DFT results

orthorhombic CaIn$_2$SnN$_4$ [Pmn2$_1$] | r2SCAN meta-GGA | bulk modulus K 124 GPa
orthorhombic LiTb$_2$Ir$_2$ [Immm] | r2SCAN+rVV10 | bulk modulus K 98 GPa
monoclinic VMoO$_5$F [P2$_1$] | r2SCAN meta-GGA | bulk modulus K 35 GPa
tetragonal LiGa$_3$Sb$_2$S$_2$ [P$\bar{4}$m2] | r2SCAN meta-GGA | bulk modulus K 47 GPa
orthorhombic BiSnTe [Imm2] | r2SCAN meta-GGA | bulk modulus K 33 GPa
tetragonal Ba$_2$BiH$_2$ [I4/mmm] | DFT (PBEsol) | bulk modulus K 31 GPa
hexagonal aluminum [P6$_3$/mmc] | r2SCAN meta-GGA | bulk modulus K 93 GPa; vs experiment: Al (Fm-3m): bulk modulus = 75.2 GPa (isothermal)
tetragonal LiAu$_5$Si [P4/mmm] | r2SCAN meta-GGA | bulk modulus K 122 GPa
monoclinic lead iodate [P2$_1$] | r2SCAN+rVV10 | bulk modulus K 36 GPa
monoclinic GaRhMo$_3$O$_8$ [Cc] | r2SCAN+U | bulk modulus K 128 GPa
trigonal GeSi$_5$ [P$\bar{3}$m1] | r2SCAN+rVV10 | bulk modulus K 94 GPa
tetragonal Pd$_2$Cu$_3$ [P4/m] | r2SCAN meta-GGA | bulk modulus K 172 GPa
tetragonal MgGa$_2$SiAs$_4$ [I$\bar{4}$2m] | r2SCAN+rVV10 | bulk modulus K 71 GPa
tetragonal MgCoIn [P4$_2$/mmc] | r2SCAN meta-GGA | bulk modulus K 75 GPa
hexagonal Li$_4$Al$_3$NbO$_8$ [P6$_3$/mmc] | r2SCAN meta-GGA | bulk modulus K 158 GPa
hexagonal DyTa$_3$S$_6$ [P6$_3$22] | r2SCAN meta-GGA | bulk modulus K 97 GPa
HoCuO3 [Pbcm] | r2SCAN+U | bulk modulus K 151 GPa
triclinic Sr$_2$CaHf$_2$Ta$_2$O$_{12}$ [P1] | r2SCAN meta-GGA | bulk modulus K 165 GPa
NaCl-type indium monotelluride | r2SCAN+rVV10 | bulk modulus K 50 GPa; vs experiment: bulk modulus = 69.7 GPa (6-coordinate)
BaSb2F12 [P-1] | r2SCAN+rVV10 | bulk modulus K 28 GPa
Bi2Ir2O7 [Imma] | r2SCAN meta-GGA | bulk modulus K 196 GPa
tetragonal zircon bismuth vanadate [I4$_1$/amd] | r2SCAN meta-GGA | bulk modulus K 125 GPa; vs experiment: BiVO4 (C2/c): bulk modulus = 150 GPa
orthorhombic TlGaAl$_2$S$_5$ [Pna2$_1$] | r2SCAN meta-GGA | bulk modulus K 27 GPa
tetragonal tungsten trioxide [P4/nmm] | r2SCAN+rVV10 | bulk modulus K 176 GPa; vs experiment: WO3 (P21/c): bulk modulus = 27 GPa
Zn3Ga4N6 [Pnnm] | r2SCAN meta-GGA | bulk modulus K 76 GPa
Mg11HgAs8 [Cc] | r2SCAN+rVV10 | bulk modulus K 55 GPa
Hg8Mo3O13 [P2/c] | r2SCAN+rVV10 | bulk modulus K 44 GPa
rhombohedral LuYGeAs [R3m] | r2SCAN+rVV10 | bulk modulus K 79 GPa
Ru4AlGe3 [P4/mmm] | r2SCAN meta-GGA | bulk modulus K 231 GPa
trigonal Ca$_2$YN$_2$ [P$\bar{3}$m1] | r2SCAN meta-GGA | bulk modulus K 57 GPa
triclinic Bi$_{12}$WMo$_3$Te$_2$O$_{36}$ [P1] | r2SCAN meta-GGA | bulk modulus K 56 GPa
cubic Li$_4$CuAl$_4$Si$_3$ [P$\bar{4}$3m] | r2SCAN meta-GGA | bulk modulus K 63 GPa